Computed values

optB86b-vdW gives intermetallic Ta$_6$W$_5$Mo (space group Immm) a calculated bandgap energy of 0.00 eV.
HSE12 gives intermetallic CsLiTlBi (space group R3m) a calculated bandgap energy of 0.77 eV.